First-principles data

Ca3MgF8 in Pm-3m by DFT (PBEsol) (remark: doubtful: the cell and its end members may not have kept one structure) → alloy formation enthalpy from the Fm3̄m parent compounds CaF₂ and MgF₂ 27.48 meV atom⁻¹
cubic CaMg₃F₈ in Pm3̄m by DFT (PBE) (remark: doubtful: the cell and its end members may not have kept one structure) → alloy formation enthalpy from the Fm3̄m parent compounds CaF₂ and MgF₂ 37.21 meV atom⁻¹
CaMgF4 in P4/mmm by DFT (PBE) (remark: doubtful: the cell and its end members may not have kept one structure) → alloy formation enthalpy from the Fm3̄m parent compounds CaF₂ and MgF₂ 41.38 meV atom⁻¹